DFT-LDA gives ordered In0.75Ga0.25As [Amm2, orthorhombic] (remark: doubtful: it includes the strain energy of another functional's geometry) a ΔE_mix vs. P42/mnm InAs and P42/mnm GaAs of 14.81 meV/atom. DFT (PBEsol) gives ordered In0.25Ga0.75As [Amm2, orthorhombic] a ΔE_mix vs. P42/mnm InAs and P42/mnm GaAs of 17.27 meV/atom.